DFT results

Crystal	Space group	Case	Method	Result	experiment
rhombohedral Bi2MnTe4	R-3m	two-dimensional crystal, 2 monolayers	DFT-LDA	electron affinity 4.24 eV	-
orthorhombic NbVO4	Imm2	(100) surface, 4.0 Å thick	r2SCAN+rVV10	highest spin magnetic moment among all atomic sites 1.722 μ_B	-
rock-salt TiN	Fm-3m	(110) surface, 9.0 Å film	GGA-PBE	vacuum work function 3.08 eV	TiN (Fm-3m): work function 3.75 eV
Hf2Ti2NbC4N	Imm2	-	GGA-PBE	average DOS within approximately ±0.4 eV of the Fermi level 0.254 states/eV per atom	-
trigonal Cd4Se3Te	P3m1	aluminum incorporated on the cadmium sublattice (site 2 of 4), substitution level 1/16	BLYP+D3(BJ)	computed largest spacing between adjacent energy levels near the Fermi level 0.523 eV; computed HOMO-LUMO gap 0.000 eV	-
Zr2As3Se	P4mm	S substituting for Se, 1 in 4	GGA-PBEsol	average DOS within approximately ±0.4 eV of the Fermi level 0.247 states/eV per atom	-
rhombohedral BiNbLi2O6	R-3	(11-20) surface, 5.2 Å thick	GGA-PBEsol	specific surface energy 0.90 J/m²	-
CuPt-ordered AlGaAs2	-	cadmium incorporated on the aluminum sublattice, substitution level 1/7	r2SCAN meta-GGA	cell parameter a 4.021 Å; c-axis lattice parameter 19.83 Å; mean dopant–neighbour distance over the 4 closest atoms 2.598 Å; atomic volume change ΔΩ/Ω0 1.428 %	-